Computed values

compound  system  theory  remark  result
the reaction HCOOH* → CHOH* + O* on Mo(321) precovered with 3.6 N(CH3)2 per nm²  1.11 nm² cell  harmonic transition-state theory on rev-vdW-DF2  this method missed its lab check on clean surfaces' barriers; an adsorbed state may be short-lived  log10 of the backward rate constant in s⁻¹ (300 °C, per site at unit coverages) -0.1
SiF3N(CH3)2* dissociation to N(CH3)2* and SiF3* on the mixed Ni/Si termination of NiSi(010) (b < a < c setting)  -  harmonic transition-state theory on RPBE//rev-vdW-DF2  -  log10 of the backward rate constant in s⁻¹ (300 °C, per site at unit coverages) 2.4; log10 of the reaction probability per collision from the gas (300 °C) -14.6
bond-breaking step that turns adsorbed SiClF3 into adsorbed SiClF2 plus fluorine adatom on Co/Si-terminated CoSi2(110)  -  harmonic transition-state theory on RPBE//rev-vdW-DF2  DFT didn't follow the whole path  log10 of the backward rate constant in s⁻¹ (300 °C, per site at unit coverages) -0.4; log10 of the reaction probability per collision from the gas (300 °C) -16.7
the reaction Si2H6* → SiH3SiH2* + H* on Si-terminated PtSi(011) (axes b < a < c) precovered with 5.1 F per nm²  1.58 nm² cell  harmonic transition-state theory on RPBE//rev-vdW-DF2  -  log10 of the backward rate constant in s⁻¹ (300 °C, per site at unit coverages) 10.4
reaction AlH(CH3)2* → Al(CH3)2* + H* on Al-terminated γ-TiAl(110) precovered with 3.7 CH3CH(CH3)O per nm²  1.37 nm² cell  harmonic transition-state theory on RPBE//rev-vdW-DF2  the layer rearranges into a higher form than its reference, and a lower one may exist; the search may have missed a lower arrangement of the layer; the barrier may be far too high, as the top wasn't joined to the reactant; no saddle, as the path falls straight to the products; further bonds break past the saddle  log10 of the backward rate constant in s⁻¹ (300 °C, per site at unit coverages) -0.6
Langmuir–Hinshelwood step Al(CH3)3Cl* + Rh(PF3)2* → Rh(CH3)(PF3)2* + Al(CH3)2Cl* on Rh(100)  -  harmonic transition-state theory on rev-vdW-DF2  this method missed its lab check on barriers; a bond is so stretched that an adsorbate may be little more than its pieces; only an estimate, as no saddle converged  log10 of the backward rate constant in s⁻¹ (300 °C, per site at unit coverages) -2.3
reaction TiCpCl3* + H* → TiCpCl2* + HCl* on Si/Ti-terminated Ti5Si3(0001)  -  harmonic transition-state theory on r2SCAN+rVV10//rev-vdW-DF2  the same calculation in rev-vdW-DF2 missed its lab check on barriers; run without spin, with rev-vdW-DF2's change with spin added; the program warned about an electronic state; an adsorbate's ring lies on the surface, and has nearly left its metal; the path's real top is probably higher; only an estimate, as no saddle converged  log10 of the backward rate constant in s⁻¹ (300 °C, per site at unit coverages) 7.7
the reaction Si3H8* → SiH3SiH2SiH2* + H* on Sc/Si-terminated ScSi(010) (axes c < a < b)  -  harmonic transition-state theory on rev-vdW-DF2  this method missed its lab check on barriers; an adsorbate has partly split; it probably has a faster way to split  log10 of the backward rate constant in s⁻¹ (300 °C, per site at unit coverages) 9.2